DFT results

According to r2SCAN+rVV10, Im-3m Li(100) on C2/m Nb6C5(11-1) has a work of separation of 2.48 J/m², a shortest distance across of 2.03 Å and a contact potential of -1.35 eV.
According to r2SCAN+rVV10, a PrSF(001) (P4/nmm)/CdBr2(0001) (P6_3mc) [4H polytype] stack has a work of separation of 0.213 J/m², a shortest distance across of 3.57 Å and an interface dipole of 0.170 eV.